MACE-MPA-0 (machine-learned potential) run on zinc monosulfide (space group No. 156), Si_S (site 6 of 8), sublattice concentration 1/24 finished: substitution energy = 3.97 eV
vdW-DF-cx run on chalcopyrite copper gallium ditelluride, As_Cu, sublattice concentration 1/8 (remark: doubtful: it includes the strain energy of another functional's geometry) finished: substitution energy = 1.58 eV
vdW-DF-cx run on beta-tellurium(VI) oxide, Zr_Te, sublattice concentration 1/8 (remark: doubtful: it includes the strain energy of another functional's geometry) finished: substitution energy = -4.09 eV
rev-vdW-DF2 run on Ta3Nb3AsP5 (space group P1), Hf substituting for Ta (next to 4 As and 2 P), 1 in 12 (remark: doubtful: it includes the strain energy of another functional's geometry) finished: substitution energy = -0.48 eV
DFT-PBEsol run on Al₂Ag₃Au₈ (space group No. 65), Si_Al, sublattice concentration 1/4 finished: substitution energy = 0.89 eV
DFT-r2SCAN run on Y4CNSe2 (space group P2/m), S substituting for N, 1 in 4 finished: substitution energy = -0.83 eV
DFT-PBEsol run on LuFe4B (space group P6/mmm), P substituting for B, 1 in 6 finished: substitution energy = -0.67 eV
SevenNet-l3i5 (machine-learned potential) run on BeSb₂ (space group No. 15), Se_Sb (site 2 of 5), sublattice concentration 1/32 finished: substitution energy = -0.76 eV
r2SCAN+D3(BJ) run on SbP₅ (space group No. 8), Te_P (site 2 of 5), sublattice concentration 1/30 (remark: doubtful) finished: substitution energy = 0.96 eV
DFT-HSE06 run on dipalladium silicide (space group No. 157), Cu_Pd (4-fold site), sublattice concentration 1/18 finished: substitution energy = 1.09 eV
DFT (LDA) run on Ti2Ag (space group I4/mmm), As substituting for Ti, 1 in 18 (remark: doubtful: it includes the strain energy of another functional's geometry) finished: substitution energy = -1.14 eV
DFT-r2SCAN run on Zr₂Hf₂S₅Te₃, As_S (site 3 of 5) in a sheet, sublattice concentration 1/15 (remark: doubtful) finished: substitution energy = 2.30 eV
DFT-PBEsol run on GaIn₅AsSb₅ (space group No. 156), Se_As, sublattice concentration 1/4 finished: substitution energy = -0.25 eV
SevenNet-0 (machine-learned potential) run on WNbS₂Se₂ (space group No. 156), As_Se (site 3 of 4), sublattice concentration 1/16 (remark: doubtful: it includes the strain energy of another functional's geometry) finished: substitution energy = 0.65 eV
MACE-MPA-0 (machine-learned potential) run on GaCu₄La (space group No. 216), Ni_Cu, sublattice concentration 1/16 finished: substitution energy = -0.24 eV
PET-OMat-S (machine-learned potential) run on SnCdCs₂Cl₆ (space group No. 225), I_Cl, sublattice concentration 1/18 finished: substitution energy = 1.12 eV